Simulation summary

- chalcopyrite copper thiogallate, -1.2% biaxial strain in the (110) plane: PBEsol+D3(BJ) calculated bandgap 0.87 eV [experiment: unstrained CuGaS2 (I-42d): band gap 2.33 eV]
- Ge2Sn2Se3Te [P4mm]: HSE06 calculated bandgap 0.52 eV
- CdHfF<sub>6</sub> [R-3]: r2SCAN0 calculated bandgap 9.29 eV
- In<sub>8</sub>As<sub>7</sub>Sb [I-42m]: revM11 calculated bandgap 3.76 eV
- GaB2As3 [P63mc], -1% biaxial strain in the (0001) plane: HSE06 calculated bandgap 0.46 eV
- C14H4S12 [P-1], at 2 GPa: DD-r2SCANH calculated bandgap 2.33 eV
- Cu2MnSiS3Se [Cm]: GW (G0W0 from r2SCAN) calculated bandgap 2.12 eV
- Ti<sub>4</sub>O<sub>5</sub> [I4/m], -2% biaxial strain in the (001) plane: HSE12s calculated bandgap 0.00 eV
- MoNi<sub>9</sub>Bi<sub>2</sub> [P4/mmm]: MS2 calculated bandgap 0.00 eV
- CuIn<sub>3</sub>Sb<sub>2</sub>Se<sub>2</sub> [P-4m2], on the lattice of CuIn3Sb2Te2: r2SCAN calculated bandgap 0.00 eV
- BaPbHgO<sub>2</sub>Cl<sub>2</sub> [Cm]: PBEsol calculated bandgap 2.77 eV
- rock-salt tantalum(IV) carbide [Fm-3m], -0.8% uniaxial strain along [110]: HSE06 calculated bandgap 0.00 eV